Simulation summary

When the gas-phase reaction Zr(MeCp)(OiPr)3 → Zr(MeCp)(OH)(OiPr)2 + propene is calculated with transition-state theory on PBE0-D3(BJ) (remark: not checked against measurements), the log10 of the high-pressure-limit unimolecular rate constant k∞ in s⁻¹ at 200 °C is -15.2, the log10 of the high-pressure-limit unimolecular rate constant k∞ in s⁻¹ at 300 °C is -10.1 and the log10 of the high-pressure-limit unimolecular rate constant k∞ in s⁻¹ at 400 °C is -6.6.
We ran transition-state theory on HSE06-D3(BJ)//r²SCAN+rVV10 on the reaction Sn (adatom) + Ga (top layer) → Sn (top layer) + Ga (adatom) (an adatom's exchange into the top layer) on clean GaSb(110) surface (1.58 nm² cell) (remark: not checked against measurements) and found that its base-10 logarithm of the barrier-crossing rate constant in s⁻¹ at 400 °C is 5.4, its base-10 logarithm of the barrier-crossing rate constant in s⁻¹ at 550 °C is 6.7 and its base-10 logarithm of the barrier-crossing rate constant in s⁻¹ at 700 °C is 7.7.